Simulation summary

At the HSE06//r2SCAN+rVV10 level, hydroxylated β-Ga2O3(010), with 5.8 terminal OH and 5.8 bridging OH per nm², after replacing 11.6 OH per nm² by Br (1.37 nm² cell) (remark: a rebuilt layer, which a real surface needn't reach) shows a shift of the vacuum level from the unmodified surface (against the potential deep in the slab) of 1.52 eV. At the rev-vdW-DF2//r2SCAN+rVV10 level, β-Si₃N₄(0001) with 6.0 OH and 6.0 NH per nm², in which F has replaced 2.0 OH per nm² (cell area 1.50 nm²) (remark: the starting surface has a lower form) shows a shift of the vacuum level from the unmodified surface (against the potential deep in the slab) of -0.14 eV. According to HSE06//r2SCAN+rVV10, initially bare anatase TiO2(101), after replacing 0.9 O per nm² by 2 Br each (1.16 nm² cell) has a shift of the vacuum level from the unmodified surface (against the potential deep in the slab) of 0.54 eV. According to RPBE//r2SCAN+rVV10, germanium (100) surface, initially bare with p(2×2) buckled dimers, with 3.1 × 10¹⁴ F atoms/cm² adsorbed (cell area 1.28 nm²) (remark: r2SCAN+rVV10 missed its lab check on level shifts) has a shift of the vacuum level from the unmodified surface (against the potential deep in the slab) of 1.12 eV. At the r2SCAN+rVV10 level, (2×1)-reconstructed Si(100) with one H on every dimer atom after H→Cl exchange of 6.8 per nm² (cell area 1.18 nm²) (remark: this method missed its lab check on level shifts) shows a shift of the vacuum level from the unmodified surface (against the potential deep in the slab) of 1.07 eV. According to HSE06//r2SCAN+rVV10, hydroxylated m-HfO₂(001) (7.6 bridging OH nm⁻²) after exchange of 1.9 OH nm⁻² for Cl (cell area 1.05 nm²) has a shift of the vacuum level from the unmodified surface (against the potential deep in the slab) of 0.24 eV. According to rev-vdW-DF2//r2SCAN+rVV10, Si0.5Ge0.5(100), with OH on each dimer's Si and H on its Ge, on alternate sides of the row, after replacing 1.6 OH per nm² by F (cell area 1.23 nm²) (remark: one random arrangement of the alloy; r2SCAN+rVV10 missed its lab check on level shifts) has a shift of the vacuum level from the unmodified surface (against the potential deep in the slab) of 0.46 eV. According to RPBE//r2SCAN+rVV10, hydroxylated wurtzite ZnO(0001) (5.6 bridging OH/nm²) with 3.7 OH/nm² exchanged for Br (cell area 1.08 nm²) (remark: the polar slab has an unscreened field) has a shift of the vacuum level from the unmodified surface (against the potential deep in the slab) of 2.24 eV. According to HSE06//r2SCAN+rVV10, a rearranged form of amorphous Al2O3 with OH, after adsorbing 7.2 HCl per nm² (1.11 nm² cell) (remark: a rebuilt layer, which a real surface needn't reach; one patch of a glass that a learned potential made) has a shift of the vacuum level from the unmodified surface (against the potential deep in the slab) of 1.85 eV. At the r2SCAN+rVV10 level, the surface obtained by adsorbing 6.0 HF per nm² on bare a-InGaZnO₄ (cell area 1.16 nm²) (remark: a rebuilt layer, which a real surface needn't reach; one patch of a glass that a learned potential made) shows a shift of the vacuum level from the unmodified surface (against the potential deep in the slab) of -0.83 eV. At the RPBE//r2SCAN+rVV10 level, a rearranged OH-bearing amorphous SiO₂ surface at an adsorbed HF coverage of 4.1 nm⁻² (cell area 1.45 nm²) (remark: a rebuilt layer, which a real surface needn't reach; one patch of a glass that a learned potential made) shows a shift of the vacuum level from the unmodified surface (against the potential deep in the slab) of 0.24 eV. According to HSE06//r2SCAN+rVV10, hydroxylated rutile SnO2(110), with 4.7 terminal OH and 4.7 bridging OH per nm², after adsorbing 0.8 HCl per nm² (cell area 1.29 nm²) (remark: sensitive to the slab's thickness) has a shift of the vacuum level from the unmodified surface (against the potential deep in the slab) of 0.03 eV.